First-principles data

## Ge2 Sn1 in P$\bar{3}$m1, P as a dilute alloying solute
r2SCAN results
enthalpy of solution of P: 0.15 eV
solution energy of P at the solubility limit: 0.25 eV
change in crystal volume on incorporating a single phosphorus impurity: 0.3 Å³
heat of solution at saturation minus that from the element: 0.11 eV

## Na2 O6 Te1 Zn2 in C222$_1$
HSE06 results
calculated band gap: 3.94 eV

## mullite-type Bi$_2$Al$_4$O$_9$, neutral point defect V$_\text{Bi}$, Bi-rich conditions
r2SCAN results
E$_f$: 7.23 eV

## InAl2Sb3 in P3m1
r2SCAN+rVV10 results
ΔH$_f$: -0.21 eV per atom